First-principles data

crystal  space group  case  functional  result
orthorhombic VSe2 (vanadium(IV) selenide)  Cmce  -  r2SCAN+rVV10  nearest neighbours (V–Se) 2.49 Å
monoclinic KSr2SbBr8  P2/m  -  r2SCAN+rVV10  distance to the next valence band 0.43 eV
orthorhombic barium digermanide  -  -  DFT (r2SCAN)  bulk over shear modulus 1.66; longitudinal sound speed 3.36 km/s; transverse sound speed 1.94 km/s; mean sound speed 2.15 km/s; Debye temperature 205 K; minimum lattice thermal conductivity 0.41 W/(m K)
monoclinic Y2Sc3Ru2 intermetallic  C2/m  -  DFT (r2SCAN)  mean Bader basin volume (Y) 19.0 Å³; mean Bader basin volume (Sc) 15.9 Å³; mean Bader basin volume (Ru) 36.4 Å³
orthorhombic LaNi5In7 intermetallic  Imm2  -  DFT (r2SCAN)  electrons per atom (filled shells, La 5d) 2.5; band centre from the Fermi level (filled shells, La 5d) -2.50 eV; electrons per atom (filled shells, La 4f) 0.2; band centre from the Fermi level (filled shells, La 4f) -1.67 eV; electrons per atom (filled shells, Ni 3d) 8.9; band centre from the Fermi level (filled shells, Ni 3d) -1.56 eV
hexagonal niobium ruthenium arsenide NbRuAs  P-62m  -  DFT (r2SCAN)  mean Bader charge (Nb) 1.24 e; mean Bader charge (Ru) -0.46 e; mean Bader charge (As) -0.78 e
Mn2Th3N6  I4/mmm  -  hybrid DFT (HSE06)  calculated band gap 0.8 eV
monoclinic cesium copper gold arsenide Cs4CuAuAs2  C2/m  -  r2SCAN+rVV10  nearest neighbours (Cu–As) 2.32 Å; nearest neighbours (Au–As) 2.50 Å; nearest neighbours (Cs–Au) 3.62 Å
monoclinic lithium calcium osmium oxide Li2CaOsO6  P2_1/c  -  DFT (r2SCAN)  mean Bader charge (Li) 0.91 e; mean Bader charge (Ca) 1.63 e; mean Bader charge (Os) 3.01 e; mean Bader charge (O) -1.08 e
monoclinic potassium yttrium actinium oxide K3YAc2O6  C2/m  -  DFT (r2SCAN)  electrons per atom (filled shells, K 3p) 6.0; band centre from the valence band top (filled shells, K 3p) -12.60 eV; electrons per atom (filled shells, Y 4d) 1.2; band centre from the valence band top (filled shells, Y 4d) -1.47 eV; electrons per atom (filled shells, Ac 6d) 1.2; band centre from the valence band top (filled shells, Ac 6d) -1.55 eV
tetragonal MgZrPt2Bi2 intermetallic  I-42d  -  DFT (r2SCAN)  field gradient Vzz (Mg) 0.09 ×10²¹ V/m²; field gradient's asymmetry (Mg) 0.00; quadrupole coupling size (Mg) 0.455 MHz; highest NQR line (Mg) 0.137 MHz; field gradient Vzz (Zr) -0.65 ×10²¹ V/m²; field gradient's asymmetry (Zr) 0.00
C4H6O3  P21/c  -  r2SCAN+rVV10  mean Bader basin volume (C) 7.9 Å³; mean Bader basin volume (H) 4.5 Å³; mean Bader basin volume (O) 16.3 Å³
tetragonal SrSc4Pt5 intermetallic  P4/mmm  -  DFT (r2SCAN)  absorption of a small sphere in water (400 to 700 nm) 32 μm²/μm³; absorption of a small sphere in water (700 to 1350 nm) 4.4 μm²/μm³
rhombohedral Ca2PdIn intermetallic  R3m  -  r2SCAN+rVV10  electrons per atom (filled shells, Pd 4d) 9.5; band centre from the Fermi level (filled shells, Pd 4d) -2.79 eV; electrons per atom (filled shells, In 5s) 1.5; band centre from the Fermi level (filled shells, In 5s) -5.56 eV; electrons per atom (filled shells, In 5p) 3.2; band centre from the Fermi level (filled shells, In 5p) -1.64 eV
monoclinic lutetium yttrium oxide Lu11Y5O24  C2  -  DFT (r2SCAN)  hole mass (at 13° from a) 3.8 m_e; hole mass (at 13° from the normal to the ab plane) 4.2 m_e; hole mass (along b) 5.0 m_e
trigonal cesium lead scandium chloride CsPbScCl6  P312  -  hybrid DFT (HSE06)  calculated least direct gap 5.01 eV; calculated band gap with spin-orbit coupling 4.53 eV; calculated least direct gap with spin-orbit coupling 4.53 eV
Ni16GeP5  P-1  -  DFT (r2SCAN)  states at the Fermi level 0.46 per eV per atom
tetragonal LaCeOs2P2O2  P4mm  189Os Mössbauer spectrum  DFT (r2SCAN)  isomer shift against a source of ¹⁸⁹Ir (Os) 0.54 mm/s
orthorhombic La2Ni2Zn intermetallic  Immm  -  DFT (r2SCAN)  mean Bader charge (La) 1.13 e; mean Bader charge (Ni) -0.89 e; mean Bader charge (Zn) -0.49 e
PbMgGe2Cl8  P-1  -  r2SCAN+SOC  valence spin splitting 0.00 meV; valence spin splitting coefficient α 0.00 eV Å; conduction spin splitting 0.00 meV; conduction spin splitting coefficient α 0.00 eV Å
tetragonal ScMg2Pd3 intermetallic  P4/mmm  -  DFT (r2SCAN)  formation energy -0.8 eV/atom
K2PtH6  Fm-3m  -  DFT (r2SCAN)  nearest neighbours (Pt–H) 1.64 Å; nearest neighbours (K–H) 2.89 Å
monoclinic YCrO4 (yttrium chromate(V))  P2_1/c  -  r2SCAN+U  net magnetic moment 0.2 μB/atom
C12H8F2N2O2  P-1  -  r2SCAN+rVV10 shifted to the HSE06 gap  onset of direct absorption at 1 per μm 3.02 eV; calculated onset above band gap 0.02 eV; onset of direct absorption at 10 per μm 3.43 eV; direct absorption at 589 nm 0.00 per μm; efficiency of an ideal solar cell 0.5 μm thick by direct absorption 4.2 %
cubic ordered CoGa0.5Al0.5  Fm-3m  -  DFT (r2SCAN)  formation energy -0.4 eV/atom
Yb4OCl6  P63mc  -  DFT (r2SCAN)  bulk over shear modulus 2.70; longitudinal sound speed 3.32 km/s; transverse sound speed 1.65 km/s; mean sound speed 1.86 km/s; Debye temperature 197 K; minimum lattice thermal conductivity 0.47 W/(m K)
Rb3Y2SbTe6  C2/m  -  r2SCAN+rVV10  distance to the next valence band 0.16 eV
tetragonal TiFeIrZn intermetallic  I-4m2  -  DFT (r2SCAN)  nearest neighbours (Fe–Zn) 2.62 Å; nearest neighbours (Ti–Fe) 2.62 Å; nearest neighbours (Ti–Ir) 2.62 Å
Mg2MnSnO6  R3  -  r2SCAN+U  energy above hull 63 meV/atom; density 5.14 g/cm³; formation energy with spin-orbit coupling -2.344 eV/atom
orthorhombic Ca2Ag4Al5 intermetallic  Immm  -  DFT (r2SCAN)  colour CIELAB (L*) 79; colour CIELAB (a*) 3; colour CIELAB (b*) -1; colour CIELAB (C*) 3
monoclinic In3AsS3  Cm  -  r2SCAN+rVV10 shifted to the HSE06 gap  calculated onset above band gap 0.22 eV; onset of direct absorption at 10 per μm 2.98 eV; direct absorption at 589 nm 2.8 per μm; efficiency of an ideal solar cell 0.5 μm thick by direct absorption 25.0 %
trigonal BaCuIO6  P312  -  DFT (r2SCAN)  electron density of states mass 14 m_e; effective density of conduction states at 300 K 1.4e+21 per cm³; distance to the next conduction band of its spin 0.08 eV; hole mass 12 m_e; hole density of states mass 16 m_e; effective density of valence states at 300 K 1.7e+21 per cm³